When Si: silicon with 1 C added and 3 Si removed, in charge state −2, structure 451ec9 is calculated with PBEsol, the energy from the start is -0.38 eV.